Calculated properties

| Formula | Symmetry | System | Method | Result |
|---|---|---|---|---|
| IrNiGe2 | Pmc21 | (110) surface, 9.1 Å film | DFT-PBEsol | density of states within about 0.2 eV of the Fermi level 0.492 states/eV per atom |
| NpB12 (neptunium dodecaboride) | Fm-3m | (001) surface plane, t_film = 7.4 Å | v2-sregTM | density of states within about 0.2 eV of the Fermi level 0.279 states/eV per atom; spin polarisation near the Fermi level -27.73 %; largest spin moment on one atom 2.782 μB |
| Pt3Cu4 | I4/mmm | - | DFT-HSE06 | density of states within about 0.2 eV of the Fermi level 0.335 states/eV per atom |
| Y3Co2 | P-3m1 | (10-11) surface plane, t_film = 9.8 Å | DFT-r2SCAN | density of states within about 0.2 eV of the Fermi level 0.752 states/eV per atom |